Calculated properties

Crystal	Symmetry	System	Functional	Remark	Result
LaYSeP	R3m	-	HSE06 hybrid DFT	-	wavenumber of the lowest-lying optical phonon at the Brillouin zone centre (negative if imaginary) 119.1 cm⁻¹
ordered Mg0.4Cd0.4Hg0.2Te	Imm2	-	DFT (PBEsol)	-	wavenumber of the lowest-lying optical phonon at the Brillouin zone centre (negative if imaginary) 22.55 cm⁻¹
ordered In0.5Al0.5P0.5Sb0.5	R3m	-	SOGGA	doubtful: differences from other cells or methods may come from unequal k-meshes, smearings or other settings	wavenumber of the lowest-lying optical phonon at the Brillouin zone centre (negative if imaginary) 27.35 cm⁻¹
SiS2 (silicon disulfide)	P3_221	under 3 GPa	DFT-LDA	-	wavenumber of the lowest-lying optical phonon at the Brillouin zone centre (negative if imaginary) 74.02 cm⁻¹; mean electronic dielectric constant ε∞ 7.123; orientationally averaged refractive index in the long-wavelength limit 2.669; optical anisotropy Δn (ne − no) 0.192